At the DFT-r2SCAN level, a (100) slab of monoclinic Cs₂Ti₄O₉ (cesium titanium oxide) [C2/m] shows a specific surface energy of 0.23 J m-2. According to DFT-r2SCAN, a (001) slab of orthorhombic TaNb₂B₄ (tantalum niobium boride) [Immm] has a specific surface energy of 3.20 J m-2. At the DFT-r2SCAN level, a (20-21) slab of hexagonal WRu₇ intermetallic [P-6m2] shows a specific surface energy of 3.18 J m-2. According to r2SCAN+rVV10, the (111) surface of Cu2SBr [I-42d] has a specific surface energy of 0.53 J m-2. At the r2SCAN+rVV10 level, a tetragonal AgCuInGaTe₄(102) slab [I-4] shows a specific surface energy of 0.43 J m-2. According to DFT-r2SCAN, a monoclinic ordered PbHf₀.₅Zr₀.₅O₃(310) slab [Cm] has a specific surface energy of 1.09 J m-2. According to DFT-r2SCAN, a (010) slab of monoclinic MnMo₁₇N₃₆ (manganese molybdenum nitride) [Cm] has a specific surface energy of 3.12 J m-2. At the r2SCAN+rVV10 level, the (11-1) surface of NaSi [C2/c] shows a specific surface energy of 0.41 J m-2. According to DFT-r2SCAN, a (01-12) slab of trigonal BaZnO₂ (barium zinc oxide) [P3₁21] has a specific surface energy of 0.84 J m-2. According to DFT-r2SCAN, a (211) slab of tetragonal GdTe₂ (gadolinium telluride) [P4/nmm] has a specific surface energy of 0.41 J m-2. According to RPBE, a (130) slab of monoclinic Zn₂InBi₅ intermetallic [Cm] has a specific surface energy of 0.19 J m-2. According to DFT-r2SCAN, a triclinic Mg₄Mn₅Te₃O₁₈(1-12) slab [P-1] has a specific surface energy of 1.15 J m-2. At the r2SCAN+rVV10 level, the (101) surface of K2CuCl5 [Pnma] (remark: perhaps lowered by a distortion) shows a specific surface energy of 0.28 J m-2. At the DFT-r2SCAN level, a (21-31) slab of hexagonal LaCuIn intermetallic [P-62m] shows a specific surface energy of 1.07 J m-2. According to DFT-r2SCAN, the (001) surface of brannerite-type MgV2O6 [C2/m] has a specific surface energy of 0.52 J m-2. At the DFT-r2SCAN level, a (0001) slab of rhombohedral Th₂C (thorium carbide) [R-3m] shows a specific surface energy of 0.73 J m-2.